Substitutional Sb on the Zn site (Sb_Zn) (site 2 of 2) in Zn3Ta2O8 in C2/c (1 in 6) was studied in HSE06 (remark: doubtful: two programs disagree under PBEsol), where its substitution energy equals 3.85 eV. Within r2SCAN, substitutional P on the N site (P_N) in LaZrN2 in R-3m (1 in 14) is found to have a substitution energy of 1.97 eV. Within MACE-MPA-0+D3(BJ) (machine-learned potential), substitutional Te on the Se site (Te_Se) (next to 1 In) in YInSe3 in P3m1 (1 in 27) is found to have a substitution energy of 0.87 eV. Within r2SCAN, substitutional Zn on the Al site (Zn_Al) in Mg3Ag4Al in R-3m (1 in 4) is found to have a substitution energy of 0.17 eV. Within SCAN+rVV10, substitutional Sr on the Y site (Sr_Y) (site 1 of 2) in Y3Sc4N7 in R-3m (1 in 9) (remark: doubtful: it includes the strain energy of another functional's geometry) is found to have a substitution energy of 4.01 eV. Within LDA, substitutional Co on the Ni site (Co_Ni) in YNiSi in I41md (1 in 10) (remark: doubtful: it includes the strain energy of another functional's geometry) is found to have a substitution energy of 0.43 eV. Substitutional Cl on the Se site (Cl_Se) (site 3 of 4) in MgCd5Se4Te2 in P3m1 (1 in 12) was studied in HSE06 (remark: doubtful: it includes the strain energy of another functional's geometry), where its substitution energy equals 0.87 eV. Within r2SCAN, substitutional Ga on the In site (Ga_In) in GdInO3 in P63cm (1 in 6) is found to have a substitution energy of -0.55 eV.